First-principles data

| Compound | Space group | Functional | Remark | Result |
|---|---|---|---|---|
| PdCuTeO₆ | C2/c | r²SCAN+U | - | field gradient Vzz (Cu) 23.9 ×10²¹ V/m²; field gradient's asymmetry (Cu) 0.39; quadrupole coupling size (Cu) 127 MHz; highest NQR line (Cu) 65.2 MHz; field gradient Vzz (Te) -6.49 ×10²¹ V/m²; field gradient's asymmetry (Te) 0.94 |
| Pt₃CoCa₂Ge₄ | P4̄m2 | DFT (r2SCAN) | - | formation energy -0.73 eV/atom |
| InSc₆P₂S₃ | C2/m | DFT (r2SCAN) | - | field gradient Vzz (In) 12.4 ×10²¹ V/m²; field gradient's asymmetry (In) 0.70; quadrupole coupling size (In) 231 MHz; highest NQR line (In) 36.9 MHz; field gradient Vzz (P) -0.45 ×10²¹ V/m²; field gradient's asymmetry (P) 0.57 |
| Al₃PdLa | Pnma | DFT (r2SCAN) | - | resistivity times mean free path along worst axis 51.8 ×10⁻¹⁶ Ω m² |
| Zr5BBi3 | P63/mcm | DFT (r2SCAN) | - | field gradient Vzz (B) 0.51 ×10²¹ V/m²; field gradient's asymmetry (B) 0.00; quadrupole coupling size (B) 0.504 MHz; highest NQR line (B) 0.252 MHz; field gradient Vzz (Bi) -31.0 ×10²¹ V/m²; field gradient's asymmetry (Bi) 0.64 |
| LaSrLiTeO₆ | F4̄3m | DFT (r2SCAN) | - | theoretical least direct gap 4.19 eV; theoretical band gap with spin-orbit coupling 4.19 eV |
| PdYSi | Imm2 | DFT (r2SCAN) | - | volume 18.8 Å³/atom |
| Ag₂ZrMg | Fm3̄m | DFT (r2SCAN) | - | colour CIELAB (L*) 76; colour CIELAB (a*) 0.00; colour CIELAB (b*) 9; colour CIELAB (C*) 9 |
| Sr2InReN4 | P-1 | DFT (r2SCAN) | - | distance to the next valence band 0.19 eV |
| Ga₄AuNi | P4/mmm | DFT (r2SCAN) | - | interband ε2 (0.5 eV) 49; interband ε2 (0.75 eV) 49; interband ε2 (1 eV) 36; interband ε2 (1.25 eV) 23; interband ε2 (1.5 eV) 14; interband ε2 (2 eV) 15 |
| Zn₆AuPt₃ | P2₁/m | DFT (r2SCAN) | - | formation energy -0.44 eV/atom |
| C₈H₁₂Br₂N₅ORe | P1̄ | r²SCAN+rVV10 | - | field gradient Vzz (Re) -15.7 ×10²¹ V/m²; field gradient's asymmetry (Re) 0.47; quadrupole coupling size (Re) 736 MHz; highest NQR line (Re) 212 MHz; field gradient Vzz (O) 13.5 ×10²¹ V/m²; field gradient's asymmetry (O) 0.05 |
| InKSe₂ | C2/c | r²SCAN+rVV10 | - | distance to the next valence band 0.00 eV |
| HoGdH₂I₄ | P6̄m2 | r²SCAN+rVV10 | 4f levels left out | theoretical least direct gap 2.69 eV |
| K3HoSi3O9 | Pmn21 | DFT (r2SCAN) | - | electron mass (along a) 0.62 m_e; electron mass (along c) 0.62 m_e; electron mass (along b) 0.64 m_e |
| Al₄MgLa₅ | P4/mmm | DFT (r2SCAN) | - | mean Bader basin volume (La) 26.6 Å³; mean Bader basin volume (Mg) 28.6 Å³; mean Bader basin volume (Al) 30.9 Å³ |
| C₁₀H₂₂N₄S₂ | P2₁/c | r²SCAN+rVV10 | - | electrons per atom (filled shells, S 3p) 4.4; band centre from the valence band top (filled shells, S 3p) -1.51 eV |
| GaRh₃ | Pmmn | DFT (r2SCAN) | - | unscreened plasma energy of free electrons 3.35 eV; least unscreened plasma energy over polarisations 2.66 eV; lowest plasmon 21.96 eV; plasmonic quality −ε1/ε2 at 633 nm 0.32; sunlight absorbed by an opaque piece 32 %; daylight through a 10 nm film 15 % |
| NiMgKIO₆ | P312 | r²SCAN shifted to the HSE06 gap | - | refractive index at 589 nm (across c) 1.75; refractive index at 589 nm (along c) 1.64 |
| ZnSc₃C₄ | Immm | DFT (r2SCAN) | - | plasma frequency 2.90 eV; rms Fermi velocity 4.05 ×10⁵ m/s; resistivity times mean free path 26.2 ×10⁻¹⁶ Ω m²; lowest plasma frequency 2.66 eV; highest plasma frequency 3.25 eV; resistivity times mean free path along best axis 23.4 ×10⁻¹⁶ Ω m² |
| Au2PdGa | P4/mmm | DFT (r2SCAN) | - | mean Bader charge (Au) -0.32 e; mean Bader charge (Pd) -0.10 e; mean Bader charge (Ga) 0.73 e |
| NpS₂Br₂ | C2/m | r²SCAN+rVV10 | - | band centre from the valence band top (filled shells, Br 4p) -2.39 eV |
| C₂₁H₁₅NS | P1̄ | r²SCAN+rVV10 | - | formation energy 0.04 eV/atom |
| Co₇Mg₃B₂ | R3̄m | DFT (r2SCAN) | - | formation energy -0.07 eV/atom |